Simulation summary

Task: estimate the r²SCAN+rVV10 result for a free-standing ZrO2 slab (parent phase: polar orthorhombic Pca21, orientation: (010), cation layers: 6) (polar axis along c, 2 NH3 adsorbed on each surface per 27 Å² cell) (remark: not checked against measurements; sensitive to the arrangement of H; the k-mesh can miss a band edge).
Answer: energy from the valence band maximum to the vacuum level (average of both surfaces) 4.90 eV, mean of the top- and bottom-surface EAs 0.89 eV and calculated Eg (counting any surface states) 4.02 eV

Task: estimate the PBEsol result for perovskite SrTiO3 with 4 Sr replaced by Ba in a supercell of 8 formula units (one quasi-random cell, (001) film at +3% biaxial strain, space group Ama2) (remark: not checked against measurements; for one orientation of the dopants).
Answer: ω_min of the optical phonons at Γ (40-atom cell, nonanalytic term excluded) 65 cm^-1 and frequency of the highest zone-center optical mode (40 atoms per cell, no LO/TO splitting) 790 cm^-1

Q: What does LAK on r²SCAN geometries give for an In atom (bonded to 5 O at 2.06 to 2.31 Å) in amorphous phase of In-Ga-Zn-O with 1:3:2 cation stoichiometry (quenched, defect-free, sample ID 4) (remark: such values missed their lab check, which had only other elements; a learned potential made the glass; the sign means little, as η is near 1)?
A: The C_Q(¹¹⁵In) is -177 MHz.

Task: estimate the HISS result for interstitial H near the interface of Hf0.5Zr0.5O2/SiO2 on Si(001) (2.0 Å into the amorphous Hf0.5Zr0.5O2 from interface 3, the second interface of SiO2 with Hf0.5Zr0.5O2, bonded to 1 O at charge +1, bonded to 1 Hf + 1 Zr at charge -1, Fermi level at the VBM of Si, against H2 molecules) (remark: one site in one model; its depth differs with its charge; not checked against measurements).
Answer: defect formation energy E_f for q = -1 1.00 eV

Task: estimate the DD-RSH-CAM result for Ga on In's site in wurtzite InN (P63mc).
Answer: dNN(Ga–N) at q = 0 1.99 angstrom and distance of the Ga atom from the lattice site, charge 0 0.01 angstrom

Task: estimate the r2SCAN result for an Ir interstitial defect in beta-silicon nitride (total magnetic moment 2 μB for q = +1 and 1 μB for q = 0).
Answer: total mass-weighted distortion ΔQ (+1/0) 8.30 amu^½ Å and largest atomic displacement between the +1 and 0 charge states 0.57 angstrom

Task: estimate the PBE0-D3(BJ)//ωB97X-D3(BJ) result for the product complex of the gas-phase reaction RuCp2 + Si(OH)(NH2)3 → Ru(OSi(NH2)3)Cp + CpH (singlet; second reactant: a molecular model of a silanol on nitride; surface modeled: silicon nitride) (remark: not checked against measurements).
Answer: H − H(separated reactants) at 298 K 121.0 kJ mol⁻¹

Task: estimate the rev-vdW-DF2 result for the bond scission of adsorbed BH2Cl that gives BH2* and Cl* on cobalt (0001) (remark: not checked against measurements).
Answer: reaction energy relative to isolated adsorbed species, without coadsorbate interactions -0.27 eV

Task: estimate the PBEsol result for the tetragonal (P42/nmc) phase of ZrO2 doped with Y on 6.25% of cation sites, with 1.56% of the O sites vacant for charge compensation (in-plane cell vectors of the polar phase's (111) plane scaled by +2% biaxial strain, own orientation of lowest energy, one special quasi-random Zr30Y2O63 cell) (remark: the same calculation in r2SCAN+rVV10 missed its lab check; the tetragonal cell is distorted, and is tetragonal only on average; functionals disagree widely).
Answer: average clamped static dielectric constant 57.5, out-of-plane static permittivity at fixed strain, fourfold axis about 55° from the film normal 29.0, smallest principal value of εr^S (static) 21.9, intermediate principal low-frequency dielectric constant at constant strain, ionic plus electronic 38.1 and largest principal static εr at constant strain 112.5

Q: What does ωB97M-V//PBE0-D3(BJ) give for the gas-phase reaction Ir(MeCp)(cod) → Ir(cyclo[CH2CH2CHCHCH2CHCHCH])(MeCp) + H (cod: 1,5-cyclooctadiene) (remark: not checked against measurements)?
A: The reaction enthalpy ΔrH at T = 298 K is 384.5 kJ mol⁻¹.

Task: estimate the DD-RSH-CAM result for Pt substituting for Si in zincblende Ge0.5Si0.5 (F-43m, cubic).
Answer: maximum stable charge state 1 e and lower end of the stable charge-state range -1 e

Task: estimate the HSE06 ΔSCF on r²SCAN+rVV10 geometries result for an Al atom (bonded to 3 O) of gaseous trimethoxoaluminium (Al(OMe)3) (isolated molecule) (remark: its lab check passed, but lacked some of these elements; its calibration, in a metal, may not carry over).
Answer: Al 2p3/2 binding energy (referenced to the vacuum level, calibrated to one measured line) 80.27 eV

Task: estimate the scalar-relativistic r²SCAN result for the scandium–selenium neutral-atom pair in isolation (μ < 0 if Se is δ−, lowest-energy electronic solution found).
Answer: dipole moment at a separation of 0.6 Å -2.45 D, dipole moment at a separation of 0.7 Å -3.59 D, dipole moment at a separation of 0.8 Å -3.10 D, dipole moment at a separation of 0.9 Å -2.59 D, dipole moment at a separation of 1 Å -0.03 D and dipole moment at a separation of 1.1 Å -0.77 D

Q: What does rev-vdW-DF2 give for Si substituting for one Ru atom at a depth of 4.4 Å in Ru(10-11) (remark: this method missed its lab check on pure metals)?
A: The substitution energy of Si for Ru relative to bulk Si and bulk Ru is -0.35 eV.

Q: What does ωB97M-V//ωB97X-D3(BJ) give for the protolysis reaction WF6(g) + HN(CH3)2(g) → W(N(CH3)2)F5(g) + HF(g) (remark: this method missed its lab check on transition metals' reaction enthalpies)?
A: The enthalpy change of the reaction at 298 K is 19.6 kJ mol⁻¹, the ΔGr at 1 bar and 100 °C is 21.1 kJ mol⁻¹, the ΔGr at 1 bar and 200 °C is 22.0 kJ mol⁻¹, the ΔGr at 1 bar and 300 °C is 22.8 kJ mol⁻¹ and the ΔGr at 1 bar and 400 °C is 23.6 kJ mol⁻¹.

Task: estimate the HISS result for a Ga vacancy near the interface of amorphous HfO2 on amorphous InGa3Zn2O8 (3.0 Å from interface 1 on the amorphous InGa3Zn2O8 side) (remark: one site in one model; the glass itself may hold the carrier; the defect moves or rebonds away from this site; includes a wider rearrangement of the stack; the same calculation in HSE06 missed its lab check).
Answer: (+3/+2) charge transition level above the a-InGa3Zn2O8 VBM 0.28 eV